When fcc Rh Σ5 (001) twist grain boundary containing Hf (replacing the most tightly squeezed rhodium atom, one solute atom for every 0.72 nm²) is calculated with r²SCAN (remark: this method missed its lab check), the ΔE_seg (bulk Rh substitutional reference, negative = exothermic segregation) is 0.11 eV.